Calculated properties

With LAK on r²SCAN geometries, we obtain for an O atom (bonded to 4 Zn; 3.15 Å from the defect) at interstitial H (charge +1; as a hydroxyl; nearest metals Zn at 2.3 Å, Zn at 2.4 Å, Zn at 2.5 Å, Zn at 2.5 Å and Zn at 2.8 Å) in non-crystalline In-Zn oxide of metal composition In:Zn = 1:5 (remark: such values missed their lab check; a learned potential made the glass; the sign means little, as η is near 1) a quadrupole coupling C_Q of ¹⁷O of -2.77 MHz. With r²SCAN, we obtain for an O atom (bonded to 3 Ga; 3.00 Å from the defect) at interstitial H (charge +1; as a hydroxyl; nearest metals Ga at 2.4 Å, Ga at 2.5 Å, Ga at 2.7 Å, Ga at 3.0 Å and Ga at 3.5 Å) in amorphous Ga2O3 (remark: such values missed their lab check; a learned potential made the glass; includes a lasting rearrangement of the glass) a quadrupole coupling C_Q of ¹⁷O of 4.57 MHz and a field-gradient asymmetry η of 0.47. Calculations on an O atom (neighbours Ga at 1.88 Å (which has 4 O), Ga at 1.88 Å (4 O), In at 2.37 Å (5 O), In at 2.48 Å (6 O); 2.46 Å from the defect) at interstitial H (charge -1; as H on metal; nearest metals In at 1.8 Å, Ga at 2.2 Å, Zn at 2.6 Å, Zn at 2.7 Å and Ga at 2.9 Å) in amorphous indium gallium zinc oxide with an atomic ratio of In:Ga:Zn = 5:1:6 with LAK on r²SCAN geometries (remark: such values missed their lab check; a learned potential made the glass; usually not the lowest form at this charge) yield a quadrupole coupling C_Q of ¹⁷O of -3.14 MHz and a field-gradient asymmetry η of 0.89. Calculations on an O atom (bonded to 2 In and 2 Zn; 3.62 Å from the defect) at an O vacancy holding one H (charge -1; as H on metal; the missing O was bonded to 3 In and 2 Zn; nearest metals In at 1.8 Å, Zn at 2.1 Å, In at 2.3 Å, In at 2.8 Å and Zn at 2.9 Å) in non-crystalline In-Zn oxide of metal composition In:Zn = 1:2 with HSE06 on r²SCAN geometries (remark: such values missed their lab check; a learned potential made the glass; it may ionize in a larger cell; metals trap two of the electrons, and in HSE06 such forms are almost never as stable as charge +1) yield a quadrupole coupling C_Q of ¹⁷O of 1.45 MHz. With HSE06 on r²SCAN geometries, we obtain for an O atom (bonded to 1 In, 1 Ga and 1 Zn; 3.84 Å from the defect) at interstitial H (charge +1; as a hydroxyl; nearest metals Ga at 2.2 Å, Ga at 2.4 Å, Zn at 2.5 Å, In at 3.0 Å and In at 3.0 Å) in amorphous In-Ga-Zn oxide (In:Ga:Zn = 3:2:1) (remark: such values missed their lab check; a learned potential made the glass) a quadrupole coupling C_Q of ¹⁷O of 4.59 MHz. With LAK on r²SCAN geometries, we obtain for an O atom (bonded to 3 In; 2.61 Å from the defect) at an O vacancy with one H 3.7 Å away (charge -1; as H on metal; the missing O was bonded to 1 In and 2 Ga; the metals nearest to the vacant site are In at 1.5 Å, In at 2.0 Å, In at 2.4 Å, In at 3.3 Å and Ga at 3.3 Å) in non-crystalline In-Ga oxide of metal composition In:Ga = 1:1 (remark: such values missed their lab check; a learned potential made the glass; it may ionize in a larger cell; metals trap two of the electrons, and in HSE06 such forms are almost never as stable as charge +1) a quadrupole coupling C_Q of ¹⁷O of 4.83 MHz. Calculations on an O atom (bonded to 2 Ga and 1 Zn; 3.24 Å from the defect) at an O vacancy holding one H (charge -1; as H on metal; the missing O was bonded to 3 Ga; nearest metals Ga at 1.6 Å, Ga at 1.7 Å, Ga at 2.1 Å, Ga at 3.4 Å and Ga at 3.5 Å) in amorphous indium gallium zinc oxide with an atomic ratio of In:Ga:Zn = 1:4:1 with HSE06 on r²SCAN geometries (remark: such values missed their lab check; a learned potential made the glass; metals trap two of the electrons, and in HSE06 such forms are almost never as stable as charge +1; the sign means little, as η is near 1) yield a quadrupole coupling C_Q of ¹⁷O of 5.47 MHz. Calculations on an O atom (bonded to 1 In and 2 Ga at 1.83 to 2.12 Å) in non-crystalline In-Ga oxide of metal composition In:Ga = 1:5 (defect-free, melt-quenched sample 6) with LAK on r²SCAN geometries (remark: such values missed their lab check; a learned potential made the glass) yield a quadrupole coupling C_Q of ¹⁷O of 4.08 MHz.